Calculations on Bi3In5S12 (C2/m) with r2SCAN yield a highest polar LO phonon frequency of 339 cm^-1.
With r²SCAN and r²SCAN+rVV10, we obtain for BiIn2S4 (P4/nnc) a highest polar LO phonon frequency of 345 cm^-1.
With r2SCAN, we obtain for Ag2Cu2TiS4 (I-42m) a highest polar LO phonon frequency of 445 cm^-1.
Calculations on LuBiO3 (R-3) with r2SCAN yield a highest polar LO phonon frequency of 608 cm^-1.
Calculations on CaLaON (P4/mmm) with r2SCAN yield a highest polar LO phonon frequency of 528 cm^-1.
With r2SCAN, we obtain for SrTb2O4 (Pnma) a highest polar LO phonon frequency of 622 cm^-1.
Calculations on perovskite KVF3 (Pm-3m) with r²SCAN+U and HSE06 yield a highest polar LO phonon frequency of 567 cm^-1.
With r²SCAN and HSE06, we obtain for CaIrF6 (R-3) a highest polar LO phonon frequency of 652 cm^-1.
Calculations on C6H16Cl2N2O3 (P21) with r²SCAN and r²SCAN+rVV10 yield a highest polar LO phonon frequency of 3397 cm^-1.
Calculations on Hf2Pt2GaSb (I-42d) with r2SCAN yield a highest polar LO phonon frequency of 202 cm^-1.
With r2SCAN, we obtain for AgMg2InS4 (I-42m) a highest polar LO phonon frequency of 391 cm^-1.
With r2SCAN, we obtain for SrCa(O2)2 (C2/m) a highest polar LO phonon frequency of 460 cm^-1.